Computed values

We ran r2SCAN on NiAs-type magnesium selenide (T = 300 K) and found that its lattice thermal conductivity (a) is 4.3 W/(m K), its lattice thermal conductivity (b) is 4.3 W/(m K) and its lattice thermal conductivity (c) is 6.1 W/(m K).
We ran r2SCAN+SOC on electrons in triclinic tin(II) pyrophosphate and found that its Seebeck coefficient at 600 K (doping 1e+18 per cm³) is -569 μV/K, its Seebeck coefficient at 600 K (doping 1e+19 per cm³) is -371 μV/K, its Seebeck coefficient at 600 K (doping 1e+20 per cm³) is -182 μV/K and its Seebeck coefficient at 600 K (doping 1e+21 per cm³) is -19 μV/K.
We ran r2SCAN on Al2GaP3 (Cc, #9) (remark: signs depend on the cell's orientation) and found that its piezoelectric strain coefficient (d31) is -0.2 pC/N, its piezoelectric strain coefficient (d32) is -0.2 pC/N, its piezoelectric strain coefficient (d33) is 0.4 pC/N and its piezoelectric strain coefficient (d35) is 0.0 pC/N.
When electrons in In2Zn2S5 (P63mc, #186) is calculated with HSE06+SOC, the Seebeck coefficient at 300 K (doping 1e+18 per cm³) is -301 μV/K, the Seebeck coefficient at 300 K (doping 1e+19 per cm³) is -129 μV/K and the Seebeck coefficient at 300 K (doping 1e+20 per cm³) is -29 μV/K.
We ran r2SCAN+SOC on holes in plumboselite (Pb3O5Se) (Cmc21, #36) and found that its Seebeck coefficient at 300 K (doping 1e+18 per cm³) is 615 μV/K, its Seebeck coefficient at 300 K (doping 1e+19 per cm³) is 418 μV/K, its Seebeck coefficient at 300 K (doping 1e+20 per cm³) is 230 μV/K and its Seebeck coefficient at 300 K (doping 1e+21 per cm³) is 89 μV/K.
When CaMgGe (P-62m) is calculated with r2SCAN+SOC (remark: The undoped crystal's own electrons and holes change the coefficient by 10 μV/K or more up to 10¹⁸ per cm³ at 300 K, up to 10¹⁹ at 600 K and up to 10²⁰ at 900 K, and the second set's often at heavier doping and lower temperature too. Those values, of which some even have their sign reversed, hang on the gap, and on giving electrons and holes the same relaxation time. r2SCAN usually makes a gap too narrow. HSE06 gives these bands a gap of 0.24 eV), the undoped conductivity over relaxation time (a, 300 K) is 0.10 ×10¹⁸ per Ω m s, the undoped conductivity over relaxation time (a, 600 K) is 0.46 ×10¹⁸ per Ω m s, the undoped conductivity over relaxation time (a, 900 K) is 1.2 ×10¹⁸ per Ω m s, the undoped conductivity over relaxation time (c, 300 K) is 0.28 ×10¹⁸ per Ω m s, the undoped conductivity over relaxation time (c, 600 K) is 1.7 ×10¹⁸ per Ω m s and the undoped conductivity over relaxation time (c, 900 K) is 4.6 ×10¹⁸ per Ω m s.
When electrons in CoAgS2 (R-3m, #166) is calculated with r2SCAN+SOC (remark: The undoped crystal's own electrons and holes change the coefficient by 10 μV/K or more up to 10¹⁸ per cm³ at 600 K and up to 10¹⁹ at 900 K, and the second set's often at heavier doping and lower temperature too. Those values hang on the gap, and on giving electrons and holes the same relaxation time. r2SCAN usually makes a gap too narrow. HSE06 gives these bands a gap of 1.23 eV), the Seebeck coefficient at 900 K (doping 1e+18 per cm³) is -322 μV/K, the Seebeck coefficient at 900 K (doping 1e+19 per cm³) is -384 μV/K, the Seebeck coefficient at 900 K (doping 1e+20 per cm³) is -321 μV/K and the Seebeck coefficient at 900 K (doping 1e+21 per cm³) is -157 μV/K.
We ran r2SCAN on AuAsO3 (C2/m, #12) and found that its mean on site force constant (Au) is 179 N/m, its mean on site force constant (As) is 531 N/m and its mean on site force constant (O) is 271 N/m.